clean Ge(111)-2×2 with adatoms, reaction Ge2H6(g) → GeH3* + GeH3* (dissociative adsorption; GeH3 goes to the Ge adatom and GeH3 to the Ge rest atom) at an adatom and the nearest rest atom (bare Ge and bare Ge), 1.66 nm² cell by rev-vdW-DF2//r2SCAN+rVV10 (remark: not checked against measurements) => adsorption energy of the reactant before it reacts (negative values mean binding) -0.37 eV, reaction energy from separated reactants to product -1.02 eV
Cl-covered Si(110), reaction P(SiH3)3(g) + Cl* → P(SiH3)2* + SiH3Cl(g) (exchange with a surface group; the two bonds swap partners) at a surface Si atom, 1.25 nm² cell by rev-vdW-DF2//r2SCAN+rVV10 (remark: not checked against measurements; includes the strain of a crowded layer) => adsorption energy of the reactant before it reacts (negative values mean binding) -0.40 eV, net reaction energy including product desorption, from separated reactants to separated products 0.41 eV, reaction energy from separated reactants to adsorbed products, before desorption 0.21 eV, ΔE$_{des}$ of the gaseous product 0.20 eV
fluorinated α-Al2O3(1-102), with 8.2 terminal F and 8.2 bridging F per nm², etch step *AlF3 + HCl(g) → *AlF3-Cl + H (on 1 O) (HCl splitting its H-Cl bond), 1.22 nm² slab model by HSE06-D3(BJ)//r2SCAN+rVV10 (remark: not checked against measurements; the surface is metastable, as it has a lower form) => ΔE$_{ads}$ prior to reaction (< 0 when bound) -0.20 eV
LaF3(0001), ligand transfer F* + SiCl4 → Cl* + SiFCl3, which hands Cl to a top La atom (originally bonded to 9 F; already with 2 Cl in place of as many F), 1.33 nm² cell by rev-vdW-DF2//r2SCAN+rVV10 (remark: not checked against measurements) => ΔE$_{ads}$ before reaction (negative if bound) -0.51 eV